Calculated properties

| Crystal | System | Functional | Remark | Result |
|---|---|---|---|---|
| F-terminated monoclinic HfO₂(001) (7.6 bridging F/nm²) | C atom (bonded to 4 F) of intact adsorbed CF4, surface concentration Γ = 0.95 nm⁻² | PBEsol ΔSCF on r2SCAN+rVV10 geometries | its lab check passed, but had no case like this; one of several forms of this termination; the surface is metastable, as it has a lower form | core-level C 1s binding energy (from the vacuum level of the adsorbate-free surface, calibrated to one measured line) 300.99 eV |
| α-cristobalite SiO2(101) with 4.9 single silanols per nm² | C atom (in C4H12NO3Si; bonded to H, N, O and C) of the adsorbed product of the step O-SiH2(NEt2)* + O3 → O-SiH2(NEtCHMe-OOOH)* (earlier: SiH2(NEt2)2 binds at O-H and loses NEt2 as HNEt2), coverage 0.61 per nm² | r2SCAN ΔSCF on r2SCAN+rVV10 geometries | its lab check passed, but had no case like this; the product may have lower forms | core-level C 1s binding energy (from the vacuum level of the adsorbate-free surface, calibrated to one measured line) 293.06 eV |
| hydroxylated m-ZrO₂(1̄11) at a bridging OH coverage of 4.5 nm⁻² | C atom (bonded to 2 H, C and Si) of intact adsorbed Si(nPr)(OMe)3, surface concentration Γ = 0.75 nm⁻² | r2SCAN ΔSCF on r2SCAN+rVV10 geometries | its lab check passed, but had no case like this; a bond of the surface opens | core-level C 1s binding energy (from the vacuum level of the adsorbate-free surface, calibrated to one measured line) 289.18 eV |
| bare a-Al₂O₃ surface | C atom (in CH3; bonded to 3 H, and to Al of the surface) of reacted GaMe3 (split into C2H6Ga (on O) and CH3 (on Al)), surface concentration Γ = 0.90 nm⁻² | r2SCAN ΔSCF on r2SCAN+rVV10 geometries | its lab check passed, but had no case like this; one small patch, and a learned potential made the glass; other products may be lower | core-level C 1s binding energy (from the vacuum level of the adsorbate-free surface, calibrated to one measured line) 288.79 eV |
| bare C54-TiSi2(001) | C atom (bonded to 3 H and N; C-N 1.47 Å; one of 3 alike) of intact adsorbed W(NtBu)2(NMe2)2, coverage 0.64 per nm² | RPBE ΔSCF on r2SCAN+rVV10 geometries | its lab check passed, but had no case like this; the thin slab distorts; the surface is metastable, as it has a lower form; partly dissociated, with a bond stretched by over 18%; a bond of the surface opens | core-level C 1s binding energy (from the Fermi level, calibrated to one measured line) 285.15 eV |
| β-Si₃N₄ (0001) with surface densities of 6.0 nm⁻² for NH₂ and 6.0 nm⁻² for NH | C atom (in a molecule with no bond to the surface; bonded to 2 H and 2 C) of intact adsorbed EtCOOH, surface concentration Γ = 0.67 nm⁻² | HSE06 ΔSCF on r2SCAN+rVV10 geometries | its lab check passed, but had no case like this | core-level C 1s binding energy (from the vacuum level of the adsorbate-free surface, calibrated to one measured line) 289.62 eV |
| 0.5 ML O(3-fold hollow)/Mo(110)-(2×1) | C atom (in C13H17HfO; bonded to 3 C and Hf; one of 2 alike) of reacted Hf(MeCp)2Me(OMe) (split into C13H17HfO (on Mo and O) and CH3 (on Mo)), surface concentration Γ = 0.55 nm⁻² | PBEsol ΔSCF on r2SCAN+rVV10 geometries | its lab check passed, but had no case like this; other products may be lower | core-level C 1s binding energy (from the Fermi level, calibrated to one measured line) 285.00 eV |